Simulation summary

| Crystal | Symmetry | System | Method | Remark | Result |
|---|---|---|---|---|---|
| PbTiO2Te | I4mm | - | DFT-PBE | - | V/N 18.3 Å3/atom |
| hexagonal TaNbN2 | P-6 | biaxially strained by +3% in the (0001) plane | DFT-PBEsol | - | V/N 11.7 Å3/atom |
| monoclinic HfTi3Si4 | P21/m | - | DFT-r2SCAN | - | near-Fermi-level density of states (DOS, window half-width ≈ 0.4 eV) 0.353 states/eV per atom |
| cubic ZrSiO4 | F-43m | pressure: 5 GPa | B3LYP | - | calculated direct gap E_g,dir 6.687 eV |
| HgPNI2 | Amm2 | - | rev-vdW-DF2 | doubtful | unit-cell parameter b 11.15 Å |
| monoclinic TiTa2NbC4 | P2/m | biaxially strained by -0.75% in the (001) plane | DFT-r2SCAN | - | longest Ta bond length in the first coordination shell 2.225 Å; strain along the (001) plane normal 0.488 % |
| rhombohedral Mg3ScGaO6 | R3m | shear strain of +2.25% between the [1-100] and [0001] directions | DFT-r2SCAN | - | hole effective mass (harmonic mean over directions) 1.299 m0 |
| PtNiRuSi6 | Imm2 | - | revPBE | doubtful: it includes the strain energy of another functional's geometry | E_form -0.34 eV/atom |